Calculations on CdAl3Sb5 (P21, monoclinic) with r2SCAN meta-GGA yield a net magnetization of 0.0 μB per atom.
Calculations on CrRu6Ga4Al (Immm, orthorhombic) with r2SCAN meta-GGA yield a net magnetization of 0.1 μB per atom.
Calculations on Mo7C2 (Cmcm, orthorhombic) with r2SCAN meta-GGA yield a net magnetization of 0.0 μB per atom.
With r2SCAN meta-GGA, we obtain for BaCaB4C4 (P4/mbm) a net magnetization of 0.0 μB per atom.